Computed values

[GGA-PBEsol] W self-diffusion along the Σ17 (530)[001] symmetric tilt grain boundary in bcc W (remark: the same calculation in r2SCAN missed its lab check): formation energy of the W vacancy = 1.53 eV, formation energy of the W self-interstitial = 1.80 eV